amorphous HfO₂ surface bearing 6.7 OH groups per nm², reaction O-[C6H11]* + HfCp(NMe2)3 → O-Hf(C5H5)(NMe2)2* + [C6H11]NMe2 (HfCp(NMe2)3 = (cyclopentadienyl)tris(dimethylamido)hafnium) at a full inhibitor layer of 3-hexyne (bound by hexyne + H* → C6H11*; 2.5 per nm²), less one molecule per cell,, 1.19 nm² cell, gas at 10 Pa by transition-state theory on optB88-vdW//r²SCAN+rVV10 (remark: not checked against measurements; an unconfirmed saddle; one patch of a glass that a learned potential made; with estimated vibrations) → log10 of the net rate per site in s⁻¹ at 150 °C, ignoring competing reactions -7.6, log10 of the net rate per site in s⁻¹ at 250 °C, ignoring competing reactions -6.4, log10 of the net rate per site in s⁻¹ at 350 °C, ignoring competing reactions -6.0
amorphous SiO2 with 4.1 OH per nm², reaction O-[C4H12NSi]* + Ru(dmpd)2 → O-Ru(dmpd)* + [C4H12NSi]dmpd (Ru(dmpd)2 = bis(2,4-dimethylpentadienyl)ruthenium) at a full inhibitor layer of bis(dimethylamino)dimethylsilane (bound by SiMe2(NMe2)2 + H* → SiC4H12N* + C2H7N; 2.1 per nm²), less one molecule per cell,, 1.45 nm² cell, gas at 10 Pa by transition-state theory on ωB97M-V//r²SCAN+rVV10 (remark: not checked against measurements; from a constrained structure, not a true saddle; one patch of a glass that a learned potential made; the final products' energy is unknown; the reference layer relaxed to a lower form; the slab has a lower form; with estimated vibrations) → log10 of the net rate per site in s⁻¹ at 150 °C, ignoring competing reactions -46.5, log10 of the net rate per site in s⁻¹ at 250 °C, ignoring competing reactions -37.9, log10 of the net rate per site in s⁻¹ at 350 °C, ignoring competing reactions -32.0
amorphous TiO₂ surface bearing 4.1 OH groups per nm², reaction Hf(MeCp)2Me(OMe) → Hf(MeCp)2(OMe)* + Me* (Hf(MeCp)2Me(OMe) = methoxo(methyl)bis(methylcyclopentadienyl)hafnium), 1.46 nm² cell, gas at 10 Pa by transition-state theory on HSE06-D3(BJ)//r²SCAN+rVV10 (remark: r2SCAN+rVV10 missed its lab check on sticking probabilities; a lower path may exist; one patch of a glass that a learned potential made; the product can fall back, so it assumes a further step that takes 1 s; the saddle covers only part of the step; with estimated vibrations) → log10 of the net rate per site in s⁻¹ at 150 °C, ignoring competing reactions 0.6, log10 of the net rate per site in s⁻¹ at 250 °C, ignoring competing reactions -1.5, log10 of the net rate per site in s⁻¹ at 350 °C, ignoring competing reactions -4.1, log10 of the net rate per site in s⁻¹ at 450 °C, ignoring competing reactions -6.1
clean W(110) surface, reaction Hf(NEtMe)4 → Hf(NEtMe)3* + NEtMe* (Hf(NEtMe)4 = tetrakis(ethylmethylamido)hafnium), 1.13 nm² cell, gas at 10 Pa by transition-state theory on r²SCAN+rVV10 (remark: this method missed its lab check on sticking probabilities; crowded by its periodic images; the product can fall back, so it assumes a further step that takes 1 s; with estimated vibrations) → log10 of the net rate per site in s⁻¹ at 150 °C, ignoring competing reactions 2.6, log10 of the net rate per site in s⁻¹ at 250 °C, ignoring competing reactions 2.1, log10 of the net rate per site in s⁻¹ at 350 °C, ignoring competing reactions 1.7, log10 of the net rate per site in s⁻¹ at 450 °C, ignoring competing reactions 1.4
amorphous Si₃N₄, surface groups: 4.3 NH₂/nm² + 4.3 NH/nm², reaction [C11H19O2]* + HfCl4 → Cl* + [C11H19O2]HfCl3 at a full inhibitor layer of 2,2,6,6-tetramethyl-3,5-heptanedione (enol) (bound by Hthd + NH2* → C11H19O2* + NH3; 1.7 per nm²), less one molecule per cell,, 1.16 nm² cell, gas at 10 Pa by transition-state theory on ωB97M-V//r²SCAN+rVV10 (remark: not checked against measurements; its edge-sharing tetrahedra may be unusually reactive; one patch of a glass that a learned potential made; the reference layer relaxed to a lower form; the slab has a lower form; with estimated vibrations) → log10 of the net rate per site in s⁻¹ at 150 °C, ignoring competing reactions -19.7, log10 of the net rate per site in s⁻¹ at 250 °C, ignoring competing reactions -13.4, log10 of the net rate per site in s⁻¹ at 350 °C, ignoring competing reactions -9.1
clean Ru(0001) surface, reaction Ru(tmm)(CO)3 → Ru(tmm)(CO)2* + CO* (Ru(tmm)(CO)3 = tricarbonyl(trimethylenemethane)ruthenium) at a full inhibitor layer of (dimethylamino)trimethylsilane (bound by SiMe3(NMe2) → SiC5H14N* + ½ H2; 1.9 per nm²), 1.57 nm² cell, gas at 10 Pa by transition-state theory on optB88-vdW//r²SCAN+rVV10 (remark: not checked against measurements; from a constrained structure, not a true saddle; the inhibitors move aside, over an unknown barrier; the top may be a constrained point on the way into the layer; with estimated vibrations) → log10 of the net rate per site in s⁻¹ at 150 °C, ignoring competing reactions -10.0, log10 of the net rate per site in s⁻¹ at 250 °C, ignoring competing reactions -8.4, log10 of the net rate per site in s⁻¹ at 350 °C, ignoring competing reactions -7.3
amorphous Al₂O₃ surface bearing 7.2 OH groups per nm², reaction O-H* + MoO2Cl2 → O-MoO2Cl* + HCl at a full inhibitor layer of ethanol (bound by EtOH + OH* → C2H5O* + H2O; 5.4 per nm²), less one molecule per cell,, 1.11 nm² cell, gas at 10 Pa by transition-state theory on r²SCAN+rVV10 (remark: not checked against measurements; one patch of a glass that a learned potential made; the slab has a lower form; with estimated vibrations) → log10 of the net rate per site in s⁻¹ at 250 °C, ignoring competing reactions 2.9, log10 of the net rate per site in s⁻¹ at 400 °C, ignoring competing reactions 2.0, log10 of the net rate per site in s⁻¹ at 550 °C, ignoring competing reactions 1.4
clean Mo(110) surface, reaction Mo(CO)6 → Mo(CO)5* + CO* at a full inhibitor layer of butylphosphonic acid (bound by BuPO3H2 → PC4H10O3* + ½ H2; 5.9 per nm²), 1.54 nm² cell, gas at 10 Pa by transition-state theory on rev-vdW-DF2//r²SCAN+rVV10 (remark: not checked against measurements; a surface atom is drawn up, over an unknown barrier; from a constrained structure, not a true saddle; its electronic state is in doubt; the final products' energy is unknown; the inhibitors move aside, over an unknown barrier; with estimated vibrations) → log10 of the net rate per site in s⁻¹ at 150 °C, ignoring competing reactions -91.4, log10 of the net rate per site in s⁻¹ at 250 °C, ignoring competing reactions -74.6, log10 of the net rate per site in s⁻¹ at 350 °C, ignoring competing reactions -63.2
pristine (100) surface of TiN, reaction MoF6 → MoF5* + F* at a full inhibitor layer of butylphosphonic acid (bound by BuPO3H2 → PC4H10O3* + ½ H2; 5.6 per nm²), 1.78 nm² cell, gas at 10 Pa by transition-state theory on r²SCAN+rVV10 (remark: not checked against measurements; from a constrained structure, not a true saddle; its electronic state is in doubt; the adsorbed precursor is ionized, so this holds only at about one per cell; the final products' energy is unknown; with estimated vibrations) → log10 of the net rate per site in s⁻¹ at 250 °C, ignoring competing reactions -48.7, log10 of the net rate per site in s⁻¹ at 400 °C, ignoring competing reactions -38.0, log10 of the net rate per site in s⁻¹ at 550 °C, ignoring competing reactions -31.2
clean Cu(111) surface, reaction [C2H3O2]* + Hf(MeCp)2Me(OMe) → Me* + [C2H3O2]Hf(MeCp)2(OMe)* (Hf(MeCp)2Me(OMe) = methoxo(methyl)bis(methylcyclopentadienyl)hafnium) at a full inhibitor layer of acetic acid (bound by AcOH → C2H3O2* + ½ H2; 6.7 per nm²), 1.48 nm² cell, gas at 10 Pa by transition-state theory on optB88-vdW//r²SCAN+rVV10 (remark: not checked against measurements; a higher saddle may lie on the way; a product has no bond to the surface, and might desorb; an unconfirmed saddle; with estimated vibrations) → log10 of the net rate per site in s⁻¹ at 150 °C, ignoring competing reactions -24.0, log10 of the net rate per site in s⁻¹ at 250 °C, ignoring competing reactions -20.1, log10 of the net rate per site in s⁻¹ at 350 °C, ignoring competing reactions -17.4
clean Pt(111) surface, reaction [C2H4O]H* + MoCl5 → [C2H4O]MoCl4* + HCl at a full inhibitor layer of ethanol (bound by EtOH → C2H5O* + ½ H2; 4.2 per nm²), 1.67 nm² cell, gas at 10 Pa by transition-state theory on optB88-vdW//r²SCAN+rVV10 (remark: not checked against measurements; the reference layer relaxed to a lower form; with estimated vibrations) → log10 of the net rate per site in s⁻¹ at 250 °C, ignoring competing reactions -2.0, log10 of the net rate per site in s⁻¹ at 400 °C, ignoring competing reactions -1.9, log10 of the net rate per site in s⁻¹ at 550 °C, ignoring competing reactions -1.7